Calculations on Ge substituting for Bi in tetragonal BiOI in P4/nmm (1 in 8) with rev-vdW-DF2 yield a cell spin magnetic moment of 0.999 Bohr magnetons and a max. atomic spin moment ms of 0.288 Bohr magnetons. Calculations on a sulfur-on-chlorine substitution (S_Cl) in CaHCl in P6_3/mmc, #194 (1-in-8 replacement) with DFT-LDA (remark: doubtful: the moment doesn't fit the electron count, so bands are partly filled on this k-mesh) yield a cell spin magnetic moment of 0.611 Bohr magnetons and a max. atomic spin moment ms of 0.090 Bohr magnetons. Calculations on F substituting for O in stishovite (SiO2) in P42/mnm (12.5% F) with optB86b-vdW (remark: doubtful: the moment doesn't fit the electron count, so bands are partly filled on this k-mesh) yield a cell spin magnetic moment of 0.660 Bohr magnetons and a max. atomic spin moment ms of 0.244 Bohr magnetons. With DFT (PBE), we obtain for the neutral fluorine interstitial (F_i) in Ba2HfZrO6 in P4/mmm, #123 (30-atom host supercell) a cell spin magnetic moment of 1 Bohr magnetons and a max. atomic spin moment ms of 0.626 Bohr magnetons. Calculations on a neutral Zn vacancy in ZnO in F-43m (32-atom cell) with PBEsol+U yield a cell spin magnetic moment of 2 Bohr magnetons and a max. atomic spin moment ms of 0.281 Bohr magnetons. With DFT (PBE), we obtain for a neutral titanium-on-strontium antisite (Ti_Sr) in cubic SrTiO3 in Pm-3m, #221 (40-atom host supercell) a cell spin magnetic moment of 1.996 Bohr magnetons and a max. atomic spin moment ms of 1.521 Bohr magnetons. Calculations on a neutral nitrogen self-interstitial (N_i) in AlBN2 in Pm, #6 (32-atom host supercell) with mBJ yield a cell spin magnetic moment of 1 Bohr magnetons and a max. atomic spin moment ms of 0.470 Bohr magnetons. With r2SCAN+rVV10, we obtain for a carbon-on-nitrogen substitution (C_N) (site 1 of 2) in BN in P-6m2, #187 (1-in-24 replacement) a cell spin magnetic moment of 1 Bohr magnetons and a max. atomic spin moment ms of 0.231 Bohr magnetons. Calculations on a neutral germanium vacancy (V_Ge) (site 2 of 3) in Ge3Si7 in P1, #1 (30-atom host supercell) with DFT (PBE) (remark: doubtful) yield a cell spin magnetic moment of 0.167 Bohr magnetons and a max. atomic spin moment ms of 0.028 Bohr magnetons. Calculations on the neutral copper interstitial (Cu_i) in ScZnInO4 in R3m, #160 (28-atom host supercell) with optB88-vdW (remark: doubtful) yield a cell spin magnetic moment of 0.005 Bohr magnetons and a max. atomic spin moment ms of 0.001 Bohr magnetons. Calculations on a vanadium-on-tin substitution in TiSnS4 in P3m1, #156 (1-in-4 replacement) with PBE+D3(BJ) (remark: doubtful) yield a cell spin magnetic moment of 0.985 Bohr magnetons. With DFT-LDA, we obtain for a neutral carbon vacancy (V_C) in K2PdC2 in P-3m1, #164 (30-atom host supercell) a cell spin magnetic moment of 2 Bohr magnetons and a max. atomic spin moment ms of 0.441 Bohr magnetons. Calculations on a neutral bismuth-on-iron antisite (Bi_Fe) in rhombohedral BiFeO3 (30-atom host supercell) with DFT-LDA yield a cell spin magnetic moment of 5 Bohr magnetons and a max. atomic spin moment ms of 3.910 Bohr magnetons. With vdW-DF-cx, we obtain for a cadmium-on-boron substitution (Cd_B) in cristobalite-like BPO4 (1-in-5 replacement) a cell spin magnetic moment of 1 Bohr magnetons and a max. atomic spin moment ms of 0.080 Bohr magnetons. With WC, we obtain for a neutral nitrogen vacancy (V_N) (next to 1 Ge) in MgGeN2 in P3m1, #156 (36-atom host supercell) (remark: doubtful) a cell spin magnetic moment of 0.111 Bohr magnetons and a max. atomic spin moment ms of 0.004 Bohr magnetons. With DFT (PBEsol), we obtain for a silicon-on-arsenic substitution (Si_As) (site 1 of 2) in CdHfAs2O8 in I-4m2, #119 (1-in-6 replacement) a cell spin magnetic moment of 1 Bohr magnetons and a max. atomic spin moment ms of 0.133 Bohr magnetons. Calculations on a cadmium-on-indium substitution (Cd_In) in InGa2AlAs4 in P-4m2, #115 (1-in-4 replacement) with HSE06 hybrid DFT (remark: doubtful) yield a cell spin magnetic moment of 1 Bohr magnetons. Calculations on a neutral tantalum self-interstitial (Ta_i) in LaLuTa2O8 in C2, #5 (24-atom host supercell) with DFT (PBE) yield a cell spin magnetic moment of 1 Bohr magnetons and a max. atomic spin moment ms of 0.501 Bohr magnetons. With DFT (PBEsol), we obtain for Zr substituting for Bi in K2BiNbO6 in Fm-3m (1 in 4) (remark: doubtful) a cell spin magnetic moment of 0.311 Bohr magnetons and a max. atomic spin moment ms of 0.015 Bohr magnetons. Calculations on a zinc-on-indium substitution (Zn_In) in ScInSi2O7 in C2, #5 (1-in-4 replacement) with DFT (PBE) (remark: doubtful) yield a cell spin magnetic moment of 0.000 Bohr magnetons and a max. atomic spin moment ms of 0.000 Bohr magnetons. Calculations on a cadmium-on-antimony substitution (Cd_Sb) (site 1 of 2) in a sheet of GeSb2Te4 (1-in-8 replacement) with HSE03 (remark: doubtful) yield a cell spin magnetic moment of 0.500 Bohr magnetons and a max. atomic spin moment ms of 0.035 Bohr magnetons. Calculations on a copper-on-zinc substitution (Cu_Zn) (site 1 of 3) in CdZn5O6 in Pmm2, #25 (1-in-10 replacement) with DFT (PBE) yield a cell spin magnetic moment of 1.063 Bohr magnetons and a max. atomic spin moment ms of 0.582 Bohr magnetons. Calculations on a neutral molybdenum vacancy (V_Mo) (next to 3 Se and 3 Te) in Mo2Se3Te in P3m1, #156 (24-atom host supercell) with PBE+D3(BJ) (remark: doubtful: the moment doesn't fit the electron count, so bands are partly filled on this k-mesh) yield a cell spin magnetic moment of 0.734 Bohr magnetons and a max. atomic spin moment ms of 0.078 Bohr magnetons. With DFT (PBEsol), we obtain for a tin-on-gallium substitution (Sn_Ga) (site 2 of 2) in ScGa2AlO6 in R3, #146 (1-in-8 replacement) (remark: doubtful) a cell spin magnetic moment of 0.480 Bohr magnetons and a max. atomic spin moment ms of 0.160 Bohr magnetons.